Simulation summary

At the BEEF-vdW on rev-vdW-DF2 geometries level, an ordered monolayer of the alcohol C8H18O (R-OH → RO* + ½ H2, R = octyl) on bare Al(111) (4.84 molecules per nm², 1 per cell) (remark: not checked against measurements) shows a surface work function prior to functionalisation of 4.32 eV.

According to BEEF-vdW on rev-vdW-DF2 geometries, an ordered monolayer of the thiol C11H25NS (R-SH → RS* + ½ H2, R = 11-aminoundecyl) on Ir(111) (clean surface) (areal density 4.49 nm⁻², 2-molecule supercell) (remark: not checked against measurements) has a surface work function prior to functionalisation of 5.72 eV.

According to optB88-vdW on rev-vdW-DF2 geometries, an ordered monolayer of the thiol C12H26S (R-SH → RS* + ½ H2, R = dodecyl) on Cu(110) (clean surface) (areal density 4.46 nm⁻², 2-molecule supercell) (remark: not checked against measurements; noisy by about 0.05 eV) has a surface work function prior to functionalisation of 4.75 eV.

At the optB88-vdW on rev-vdW-DF2 geometries level, an ordered monolayer of the carboxylic acid C7H5F9O2 (R-COOH → RCOO* + ½ H2, R = 1H,1H,2H,2H-perfluorohexyl) on Au(111) (clean surface) (areal density 3.43 nm⁻², 1-molecule supercell) (remark: not checked against measurements; noisy by about 0.05 eV; without the herringbone reconstruction) shows a surface work function prior to functionalisation of 5.49 eV.